DFT results

crystal	case	theory	remark	result
gaseous PH3	name: phosphine	B2GP-PLYP-D3(BJ)//ωB97X-D3(BJ)	-	vertical ionization energy 10.44 eV
gaseous InMe	name: methylindium	ωB97M-V//ωB97X-D3(BJ)	not checked against measurements	vertical ionization energy 7.56 eV; adiabatic ionisation potential (AIP) 7.41 eV
gaseous Rh(C5Me5)(cod)	name: (1,5-cyclooctadiene)(pentamethylcyclopentadienyl)rhodium	ωB97M-V//ωB97X-D3(BJ)	not checked against measurements	vertical ionization energy 6.46 eV; adiabatic ionisation potential (AIP) 5.99 eV
gaseous Nb(NtBu)(NEt2)2	name: (tert-butylimido)bis(diethylamido)niobium	PBE0-D3(BJ)//ωB97X-D3(BJ)	not checked against measurements	vertical ionization energy 5.91 eV; adiabatic ionization energy (AIE) including structural rearrangement of the cation 5.44 eV; VEA 0.18 eV; EA (adiabatic) 0.33 eV; vertical photodetachment energy of the anion 0.32 eV
gaseous RhF2(NH2)	name: amidodifluororhodium	ωB97M-V//ωB97X-D3(BJ)	not checked against measurements; a ground state's spin is unsure	vertical ionization energy 10.13 eV; adiabatic ionisation potential (AIP) 9.81 eV; VEA 2.26 eV; EA (adiabatic) 2.71 eV
gaseous LaBr2(NH2)	name: amidodibromolanthanum	B2GP-PLYP-D3(BJ)//ωB97X-D3(BJ)	not checked against measurements	vertical ionization energy 9.59 eV; adiabatic ionisation potential (AIP) 8.65 eV; VEA 0.98 eV; EA (adiabatic) 1.08 eV; vertical photodetachment energy of the anion 1.16 eV
gaseous Si(allyl)F3	name: (allyl)trifluorosilane	PBE0-D3(BJ)//ωB97X-D3(BJ)	not checked against measurements	vertical ionization energy 9.94 eV; adiabatic ionisation potential (AIP) 9.37 eV
gaseous AlHMe	name: hydrido(methyl)aluminium	PBE0-D3(BJ)//ωB97X-D3(BJ)	not checked against measurements	vertical ionization energy 7.48 eV; VEA 0.51 eV; EA (adiabatic) 0.83 eV; vertical photodetachment energy of the anion 1.08 eV
gaseous V(OMe)2	name: dimethoxovanadium	r²SCAN-D4//ωB97X-D3(BJ)	not checked against measurements	vertical ionization energy 7.26 eV; adiabatic ionisation potential (AIP) 7.17 eV; VEA 0.10 eV; EA (adiabatic) 0.13 eV; vertical photodetachment energy of the anion 0.13 eV
gaseous FeF(CO)3	name: tricarbonylfluoroiron	PBE0-D3(BJ)//ωB97X-D3(BJ)	not checked against measurements; a ground state's spin is unsure	vertical ionization energy 8.22 eV; adiabatic ionisation potential (AIP) 7.68 eV; VEA 1.80 eV; EA (adiabatic) 2.42 eV
gaseous SnMe3(dmae)	name: (2-dimethylaminoethoxo)trimethyltin	r²SCAN-D4//ωB97X-D3(BJ)	not checked against measurements	vertical ionization energy 7.68 eV; adiabatic ionisation potential (AIP) 6.84 eV
gaseous Si(OH)(OMe)3	name: hydroxytrimethoxysilane	r²SCAN-D4//ωB97X-D3(BJ)	not checked against measurements	vertical ionization energy 9.58 eV; adiabatic ionisation potential (AIP) 9.17 eV